Crystal & Space group & Case & Theory & Remark & Result & observed \\
\hline
BeAl$_{2}$C$_{2}$ & P6$_{3}$/mmc, hexagonal & - & DFT-HSE06 & - & theoretical direct band gap 2.35 eV & - \\
NaCuS & P2$_{1}$3, cubic & - & DFT-PBEsol & - & heat of formation -0.6 eV per atom & - \\
Ba$_{4}$Bi$_{2}$O & I4mm, tetragonal & $\mathrm{V_{Ba}}^{0}$ & r2SCAN+rVV10 & - & total magnetic moment change ΔM upon vacancy formation 0.00 μ_B & - \\
Ca$_{23}$ZrW$_{7}$PoO$_{48}$ & P$\bar{1}$, triclinic & - & r2SCANh & - & theoretical VBM–CBM gap 2.1 eV & - \\
DyUO4 & I41/amd & - & DFT-r2SCAN & 4f moments left out & net magnetic moment μ 0.2 Bohr magnetons per atom & - \\
CsGaTe$_{2}$ & I4/mcm, tetragonal & - & DFT-HSE06 & - & theoretical VBM–CBM gap 1.8 eV & - \\
AlIrCl$_{6}$ & R3, rhombohedral & - & DFT-HSE06 & - & theoretical VBM–CBM gap 3.9 eV & - \\
Al3S4Cl & C2 & Be on Al's site & the study of a defect (r2SCAN, against HSE06's band edges) & - & dopant formation energy at mid-gap 0.55 eV & - \\
HfZrN2IBr & Pm & - & DFT-r2SCAN & - & elastic shear modulus 22 GPa; Young's modulus 52 GPa & - \\
ScZnAsS & R3m, rhombohedral & - & HSE06+D3 & - & theoretical direct band gap 1.53 eV; theoretical band gap in the presence of spin-orbit coupling 0.28 eV; ρ$_{calc}$ 4.50 g/cm3; energy above the lowest-energy combination of other phases 62 meV/atom & - \\
Lu$_{8}$Si$_{4}$O$_{19}$ & P1, triclinic & - & DFT-HSE06 & - & theoretical VBM–CBM gap 2.4 eV & - \\
CuTaW$_{3}$Se$_{2}$S$_{6}$ & P6$_{3}$mc, hexagonal & - & r2SCAN+rVV10 & - & net magnetic moment μ 0.0 Bohr magnetons per atom & - \\
GaAsO$_{3}$ & P6$_{3}$22, hexagonal & - & DFT-HSE06 & - & theoretical VBM–CBM gap 4.9 eV & - \\
Y$_{4}$Sb$_{3}$O & C2/m, monoclinic & - & DFT-r2SCAN & - & elastic shear modulus 32 GPa; Young's modulus 79 GPa & - \\
V$_{3}$Se$_{4}$ & P6$_{3}$/m, hexagonal & (12$\bar{3}$1) surface & DFT-PBEsol & - & work function 4.5 eV & - \\
Mg$_{7}$RuMo$_{16}$O$_{56}$ & P1, triclinic & (001) surface & DFT-r2SCAN & - & surface formation energy 0.2 J m⁻² & - \\
Gd4Al2O9 & P21/c & - & DFT-r2SCAN & - & ρ$_{calc}$ 6.47 g/cm3; energy above the lowest-energy combination of other phases 19 meV/atom; cohesive energy (E$_{coh}$) 6.86 eV per atom & - \\
Hg$_{11}$Te$_{12}$ & Pmm2, orthorhombic & - & r2SCAN+rVV10 & - & net magnetic moment μ 0.0 Bohr magnetons per atom & - \\
Pr$_{3}$Cu$_{3}$Sb$_{4}$ & I$\bar{4}$3d, cubic & - & DFT-r2SCAN & - & heat of formation -0.9 eV per atom & - \\
CsTi$_{9}$Sb$_{6}$Te$_{6}$ & P$\bar{3}$1m, trigonal & - & r2SCAN+rVV10 & the magnetic order is undecided & net magnetic moment μ 0.1 Bohr magnetons per atom & - \\
TlLaTe$_{2}$ & R$\bar{3}$m, rhombohedral & - & DFT-r2SCAN & - & ρ$_{calc}$ 6.48 g/cm3; energy above the lowest-energy combination of other phases -32 meV/atom; cohesive energy (E$_{coh}$) 3.99 eV per atom & - \\
Hf$_{6}$W$_{3}$Mo$_{2}$Re$_{6}$Zn & C2, monoclinic & pair: Re W & a learned potential & - & minimum ΔE$_{swap}$ for one atom pair (MLIP energies and geometries, no DFT relaxation) 0.00 eV; MLIP energy of the most stable alternative ordering relative to the crystal (smallest cells, or any cell if clearly below the crystal, relaxed with the MLIP but not DFT) 0.0 meV/atom & - \\
chalcopyrite copper iron disulfide & - & - & r2SCANh & - & heat of formation -0.6 eV per atom & formation enthalpy = -194.9 kJ/mol (chalcopyrite, 298.15 K) \\
YbSc$_{4}$O$_{6}$ & Cmcm, orthorhombic & - & DFT-PBEsol & - & K$_{0}$ 169 GPa & - \\